First-principles data

When interstitial H in amorphous InGaZnO4 (charge -1, with H bonded to Ga at 1.65 Å, Zn at 1.70 Å, and 2.36 Å from the nearest O) is calculated with r2SCAN (remark: a learned potential made the glass; this method's wavenumbers just missed their lab check), the harmonic ν_max of H is 1721 cm^-1 and the Bader charge on H is -0.45 e.

When interstitial H in a non-crystalline In-Ga-Zn mixed oxide (In:Ga:Zn = 2:2:1 by moles of metal) (charge state -1, H bonded to Zn (1.64 Å) and In (1.93 Å), closest O 2.63 Å away from H) is calculated with r2SCAN (remark: a learned potential made the glass; this method's wavenumbers just missed their lab check), the harmonic ν_max of H is 1543 cm^-1 and the Bader charge on H is -0.43 e.